Crystal, Case, Functional, Remark, Result
single F-for-O substitution in an amorphous oxide with cation composition In:Ga:Zn = 1:2:1, "at an O site originally bonded to Ga at 1.83 Å, Zn at 1.91 Å, Ga at 1.97 Å, Fermi level at the conduction band minimum, against ½F2 and ½O2", r²SCAN, a learned potential made the glass; not checked against measurements; one site in one model; may include the glass's own relaxation, "defect formation energy, q = +1 -0.67 eV"
monoclinic HfO2, "Hf monovacancy, charge -3, spin 1/2, about C1 symmetry, nucleus: Hf with 7 O at 1.91 to 2.30 Å, 2.09 Å from the atom with the most spin", HSE06, this charge is never the stable one; the isotropic part lacks core polarization, ¹⁷⁷Hf isotropic hyperfine parameter a_iso -19.3 MHz; b(¹⁷⁷Hf) in A∥ = a + 2b 1.14 MHz